DFT results

We ran r²SCAN on BaIr2GaGe (P4/nmm) and found that its states at Fermi level with spin-orbit coupling is 0.37 per eV per atom.

We ran r²SCAN on VRh4Zn2Sn (P4/mmm) and found that its states at Fermi level with spin-orbit coupling is 0.27 per eV per atom.

When La3BiPN (P21/m) is calculated with r2SCAN+rVV10, the states at Fermi level with spin-orbit coupling is 0.04 per eV per atom.

We ran r²SCAN on Pd2PtAu3 (P-1) and found that its states at Fermi level with spin-orbit coupling is 0.60 per eV per atom.

We ran r²SCAN on Pd12Pt3In (P4/mmm) and found that its states at Fermi level with spin-orbit coupling is 1.36 per eV per atom.

We ran r²SCAN on La2Pd12Sb7 (P-3) and found that its states at Fermi level with spin-orbit coupling is 0.33 per eV per atom.

We ran r2SCAN+rVV10 on AsPoBr (P3m1) and found that its states at Fermi level with spin-orbit coupling is 0.00 per eV per atom.

When PtAg2Au6 (C2/m) is calculated with r²SCAN, the states at Fermi level with spin-orbit coupling is 0.30 per eV per atom.

We ran r²SCAN on Ta3GaSi (Cmmm) and found that its states at Fermi level with spin-orbit coupling is 0.27 per eV per atom.

We ran r²SCAN on La2Ni3AgSn4 (P-4m2) and found that its states at Fermi level with spin-orbit coupling is 0.50 per eV per atom.

We ran r²SCAN on La6Au2CO (P21/c) and found that its states at Fermi level with spin-orbit coupling is 0.61 per eV per atom.

We ran r²SCAN on Ca2Au2Al3 (C2/m) and found that its states at Fermi level with spin-orbit coupling is 0.48 per eV per atom.

When ScMgIrZn (F-43m) is calculated with r²SCAN, the states at Fermi level with spin-orbit coupling is 0.54 per eV per atom and the cohesive energy with spin-orbit coupling is 3.94 eV/atom.

When Pd6Sb2As (P-62m) is calculated with r²SCAN, the states at Fermi level with spin-orbit coupling is 0.62 per eV per atom.

We ran r²SCAN on PdPt3Zn4 (I4/mmm) and found that its states at Fermi level with spin-orbit coupling is 0.19 per eV per atom.

When Co4Ir (I4/m) is calculated with r²SCAN, the states at Fermi level with spin-orbit coupling is 0.74 per eV per atom and the cohesive energy with spin-orbit coupling is 4.96 eV/atom.